With HSE06, we obtain for the V$_{\mathrm{O}}$–Cl$_{\mathrm{O}}$ pair in baddeleyite (zirconia) (charge -2, spin 1/2, on the O site with 4 Zr at a mean 2.21 Å and the O site with 3 Zr at a mean 2.09 Å, about C1 symmetry, nucleus: Cl with 3 Zr at 2.41 to 2.59 Å and 3 O at 2.67 to 2.73 Å, part of the defect, 4.38 Å from the atom with the most spin) (remark: the isotropic part lacks core polarization; in a test radical the isotropic part was over 25% off the all-electron value) a principal ³⁵Cl hyperfine value (smallest in size) of -0.12 MHz, a principal ³⁵Cl hyperfine value (middle in size) of 0.43 MHz and a principal ³⁵Cl hyperfine value (largest in size) of 1.02 MHz.